Calculated properties

When an InCuAu(001) slab (I4/mmm, tetragonal) (6.8 Å film) is calculated with r2SCAN+SOC, the WF is 4.29 eV.

When a neutral Ti vacancy (14-fold site) in Ti3PtO (I4/mcm) (40-atom cell) is calculated with optB88-vdW, the mean density of states in a window of roughly ±0.4 eV centred on EF is 0.913 states/eV per atom.

We ran DFT-HSE06 on CoIrNiW (Ama2, orthorhombic) (remark: doubtful) and found that its ΔHf is -0.10 eV/atom.

We ran HISS on L21 InPd2Tm and found that its mean density of states in a window of roughly ±0.4 eV centred on EF is 1.338 states/eV per atom, its degree of spin polarisation around EF is -71.19 % and its largest local spin magnetic moment μ_spin is 1.717 μB.

We ran DFT-r2SCAN on Mo3W5 (R32, rhombohedral) and found that its a-axis lattice constant is 7.134 Å and its lattice parameter c is 8.734 Å.

We ran PET-OMat-S (machine-learned potential) on Cu3Ni3Co (Imm2, orthorhombic) and found that its ΔHf is 0.05 eV/atom.

We ran DFT (LDA) on a neutral missing N atom (site 5 of 7) in Al3Sc4N7 (Cm, monoclinic) (42-atom cell) (remark: doubtful) and found that its computed largest energy gap near the Fermi level is 0.310 eV.

We ran DFT-PBEsol on a neutral Ar interstitial in AuK2Cs3As2 (R-3m, rhombohedral) (32-atom cell) and found that its computed largest energy gap near the Fermi level is 0.858 eV and its computed gap between the highest occupied and lowest unoccupied levels is 0.858 eV.

We ran DFT-r2SCAN on As substituting for S in MnAg2GeS4 (I-4, tetragonal) (1 in 16) and found that its a-axis lattice constant is 5.734 Å, its lattice parameter c is 10.79 Å, its average of the 4 shortest interatomic distances from the doping site is 2.486 Å and its relative change in mean atomic volume is 0.410 %.

When Ag substituting for Rh in Al8Rh2Ti (Immm, orthorhombic) (1 in 6) is calculated with DFT (LDA), the mean density of states in a window of roughly ±0.4 eV centred on EF is 0.295 states/eV per atom.

When CsKCd2Sb2 (P-3m1) is calculated with PET-MAD-S 1.6 (machine-learned potential), the minimum optical phonon frequency ω_min at the Γ point (imaginary modes negative) is 35.64 cm⁻¹.

When Cu substituting for Mn in Co3MnSe4 (P-43m, cubic) (1 in 4) is calculated with AM05 (remark: doubtful), the net spin magnetization integrated over the cell is 0.054 μB and the largest local spin magnetic moment μ_spin is 0.013 μB.

We ran MS0 on Hg3Pb3SeTe2S3 (Cm, monoclinic) (remark: doubtful: it includes the strain energy of another functional's geometry) and found that its mixing enthalpy with respect to Cm Pb3Hg3SeTe5 and Cm Pb3Hg3SeS5 is 37.67 meV atom⁻¹.

When a sheet of LiO2Cl (P42/ncm) (2 layers) is calculated with DFT-r2SCAN, the E_vac − E_VBM is 4.97 eV.

When the (001) surface of YScInN3 (P4/nmm) (13.9 Å film) is calculated with DFT-PBEsol, the surface energy σ is 0.94 J m⁻².

We ran HISS on a LiPF6(110) slab (Fm-3m, cubic) (12.9 Å film) and found that its E_vac − E_VBM is 11.90 eV.

When a (001) surface slab of HfCdF6 (about 8 Å thick, with Cl for the outermost F) is calculated with DFT-PBEsol, the E_vac − E_VBM is 8.32 eV.

We ran DFT-PBEsol on Cl substituting for Se (site 1 of 2) in RhNaSe2 (R3m, rhombohedral) (25% Cl) (remark: doubtful) and found that its net spin magnetization integrated over the cell is 0.225 μB and its largest local spin magnetic moment μ_spin is 0.146 μB.

When a Zn2Ir2B(100) slab (P4/mbm, tetragonal) (8.5 Å film) is calculated with DFT-HSE06 (remark: doubtful), the mean density of states in a window of roughly ±0.2 eV centred on EF is 0.216 states/eV per atom.

When Pb4Sb2O (I4mm, tetragonal) is calculated with DFT-r2SCAN, the computed bandgap energy is 0.00 eV.

When a two-dimensional (2D) nanosheet of MoSSe (R3m, rhombohedral) (1 layer) is calculated with optB88-vdW, the conduction-band effective mass is 0.53 mₑ.

We ran DFT-r2SCAN on a Pd3Pt2Fe4(100) slab (C2/m, monoclinic) (16.0 Å film) and found that its surface energy σ is 2.06 J m⁻².

When a (10-10) surface slab of ZnAgHf (about 13 Å thick (on the ordered crystal's own axes), with Au for the outermost Ag) is calculated with BEEF-vdW, the mean density of states in a window of roughly ±0.2 eV centred on EF is 0.652 states/eV per atom.

When a neutral missing vanadium atom (4-fold site) in Al2Mn2V3 (R-3m, rhombohedral) (28-atom cell) is calculated with DFT-r2SCAN (remark: doubtful: the cells may be in different spin or electronic states, so their differences needn't come from the stated change), the degree of spin polarisation around EF is -0.47 % and the net spin magnetization integrated over the cell is 11.15 μB.